Calculated properties

ZnRh2Ba2 in R-3m, #166 ((0001) plane strained biaxially by -0.8%) was studied in PET-OMat-S (machine-learned potential), where its elastic strain energy equals 1.207 meV atom⁻¹ and its average of the two in-plane principal stresses (tension taken as positive) equals -0.733 GPa.